Computed values

formula & space group & system & functional & shortest N–O bond length at the defect [Å] & ⟨d(Si–O)⟩ over 3 O neighbors of the defect Si [Å] \\
\hline
monoclinic HfO2 & P21/c & Si on Hf's site next to interstitial N, charge +1, C1 symmetry & HSE06 at r2SCAN's lattice & 1.400 & 1.633 \\